formula & case & method & remark & result \\
\hline
β-silicon nitride & Sb_N center, nitrogen site having 3 silicon neighbours, mean distance 1.74 Å, excess of spin-up over spin-down worth 1 μB at charge -3 and 0 μB at charge -4 & DFT (r2SCAN) & it has rearranged away from the named sites; one charge is never the lowest (negative U); an unsure charge correction & configuration-coordinate difference ΔQ between the q = -3 and q = -4 equilibrium geometries 4.08 amu^½ Å; maximum atomic displacement between charge states -3 and -4 0.31 Å \\
m-hafnium oxide & Rh_i center, total magnetic moment 0 μB for q = +1 and 1 μB for q = 0 & hybrid DFT (HSE06) & one charge is never the lowest (negative U) & configuration-coordinate difference ΔQ between the q = +1 and q = 0 equilibrium geometries 5.11 amu^½ Å; maximum atomic displacement between charge states +1 and 0 0.41 Å \\
low quartz (silica) & V_Si center, μ_tot(q = -3) = 1 μB, μ_tot(q = -4) = 0 μB, q = -4 in a metastable atomic configuration & HISS & an unsure charge correction & configuration-coordinate difference ΔQ between the q = -3 and q = -4 equilibrium geometries 10.69 amu^½ Å; maximum atomic displacement between charge states -3 and -4 0.83 Å \\